Pnnm CrB4(100) on Pnnm RuSb2(010) by r2SCAN+rVV10 (remark: this method failed a lab check: work of separation) => ideal work of separation 2.61 J/m^2
zinc-blende BeTe(100)/Ruddlesden-Popper Ba2ZrS4(001) interface by r2SCAN+rVV10 => ideal work of separation 0.82 J/m^2, shortest interatomic distance across the interface 2.00 Å, dipole-induced potential shift at the interface 2.72 eV
Ru(0001) coating on HfO2(−111) (baddeleyite type) by r2SCAN+rVV10 (remark: this method failed a lab check: a work of adhesion's change between two substrates) => ideal work of separation 1.54 J/m^2, Wad (capped at 2γ_metal) 1.54 J/m^2, angle of contact 122 degrees
P4/mmm TiAlN2(001) [rock salt (100)] on F-43m ZnSe(110) by r2SCAN+rVV10 (remark: this method failed a lab check: work of separation) => ideal work of separation 0.92 J/m^2
η′-Cu6Sn5(001)/hexagonal Tm(10-10) interface by r2SCAN+rVV10 => ideal work of separation 2.83 J/m^2, shortest interatomic distance across the interface 2.59 Å, contact potential across the interface 0.82 eV
tetragonal ZrO2(001)/scheelite-type CaZnF4(001) interface by r2SCAN+rVV10 => ideal work of separation 1.98 J/m^2, shortest interatomic distance across the interface 2.06 Å, dipole-induced potential shift at the interface -0.19 eV
hexagonal PtSn(10-11)/rutile IrO2(110) interface by r2SCAN+rVV10 => ideal work of separation 2.36 J/m^2, shortest interatomic distance across the interface 2.10 Å, contact potential across the interface -1.51 eV
cubic ZrIr3(111)/cubic Ir(111) interface by r2SCAN+rVV10 => ideal work of separation 5.85 J/m^2, shortest interatomic distance across the interface 2.67 Å, contact potential across the interface -0.79 eV
P63/mmc Ru(0001) on Pnma Sr3SiO(100) by r2SCAN+rVV10 (remark: this method failed a lab check: work of separation) => ideal work of separation 1.86 J/m^2
β-Mo2N(001)/orthorhombic Ag2SeO4(001) interface by r2SCAN+rVV10 (remark: this method failed a lab check: work of separation) => ideal work of separation 2.24 J/m^2
tetragonal HfSiS(001)/cubic GaAs(100) interface by r2SCAN+rVV10 (remark: this method failed a lab check: work of separation) => ideal work of separation 0.32 J/m^2
hexagonal TaB2(10-12)/tetragonal BaTiO3(100) interface by r2SCAN+rVV10 (remark: this method failed a lab check: work of separation) => ideal work of separation 2.38 J/m^2
trigonal InSiTe3(0001)/rhombohedral NaHoS2(0001) interface by r2SCAN+rVV10 => ideal work of separation 0.31 J/m^2, shortest interatomic distance across the interface 3.29 Å, dipole-induced potential shift at the interface 1.08 eV
Cu3Au(111) coating on SrO-terminated cubic perovskite-structured SrTiO3(001) by r2SCAN+rVV10 (remark: this method failed a lab check: a work of adhesion's change between two substrates) => ideal work of separation 0.80 J/m^2, Wad (capped at 2γ_metal) 0.80 J/m^2, angle of contact 120 degrees
bcc Cr(100)/orthorhombic FeP2(101) interface by r2SCAN+rVV10 (remark: this method failed a lab check: work of separation) => ideal work of separation 4.00 J/m^2
tetragonal HfH2(101)/orthorhombic ZnSb(010) interface by r2SCAN+rVV10 (remark: this method failed a lab check: work of separation) => ideal work of separation 1.24 J/m^2
Na(110) on Mo2C(111) (ζ-Fe2N structure) by r2SCAN+rVV10 => ideal work of separation 1.49 J/m^2, Wad (capped at 2γ_metal) 0.53 J/m^2, angle of contact 0 degrees, equilibrium interface separation deq 1.70 Å
L12 NbIr3(100)/fcc Au(100) interface by r2SCAN+rVV10 => ideal work of separation 4.03 J/m^2, shortest interatomic distance across the interface 2.72 Å, contact potential across the interface -0.09 eV
Pb(111) coating on rock salt-structured TiN(110) by r2SCAN+rVV10 => ideal work of separation 1.65 J/m^2, Wad (capped at 2γ_metal) 0.93 J/m^2, angle of contact 0 degrees, equilibrium interface separation deq 2.44 Å
tetragonal BaTiO3(110)/orthorhombic Sr2Sn(001) interface by r2SCAN+rVV10 => ideal work of separation 1.00 J/m^2, shortest interatomic distance across the interface 2.39 Å, dipole-induced potential shift at the interface 0.67 eV
cubic NaBr(100)/tetragonal FeGa3(001) interface by r2SCAN+rVV10 => ideal work of separation 0.34 J/m^2, shortest interatomic distance across the interface 2.77 Å, dipole-induced potential shift at the interface -0.76 eV
Fm-3m YH2(110) on Fm-3m RbF(100) by r2SCAN+rVV10 (remark: this method failed a lab check: work of separation) => ideal work of separation 0.60 J/m^2
W(110) coating on W-terminated CuAl2-structured W2B(001) by r2SCAN+rVV10 => ideal work of separation 6.50 J/m^2, Wad (capped at 2γ_metal) 6.50 J/m^2, angle of contact 49 degrees, equilibrium interface separation deq 2.26 Å
TiSi2(010) (Cmcm)/tetragonal TaO2(110) interface by r2SCAN+rVV10 => ideal work of separation 2.10 J/m^2, shortest interatomic distance across the interface 1.74 Å